Calculated properties

We ran r²SCAN on Ta2RuN3 in P-6 and found that its volume is 11.3 Å3/atom. When Zr2GaB in R-3m (+0.5% (11-20) biaxial strain) is calculated with r²SCAN, the volume is 17.8 Å3/atom. When AgGaO2 in P3m1 is calculated with HSE, the calculated energy band gap is 1.96 eV. Experimentally, AgGaO2 (α, R-3m) has a band gap of 2.4 eV. We ran LDA+SOC on MnFe2MgN in P4/mmm (+2% equibiaxial strain in (001), other strain components zero) and found that its average DOS within approximately ±0.2 eV of the Fermi level is 0.931 states/eV per atom, its largest atomic spin magnetic moment is 1.360 μB and its largest absolute orbital contribution to an atom's magnetic moment is 0.036 μB. We ran LDA on Co2Sn3 in C2/m (remark: doubtful: it includes the strain energy of another functional's geometry) and found that its energy relative to the P63/mmc phase is 93.03 meV atom⁻¹. We ran vdW-DF-C09 on AsO2 in Pmna (at 6 GPa) and found that its average DOS within approximately ±0.4 eV of the Fermi level is 0.040 states/eV per atom. When C5H5BrClN in Pca2_1 (at 1.5 GPa) is calculated with HSE06+D3(BJ), the calculated energy band gap is 4.00 eV. We ran PET-OMat-S (machine-learned potential) on IrCoNi2Al4 in Cm and found that its volume is 12.5 Å3/atom.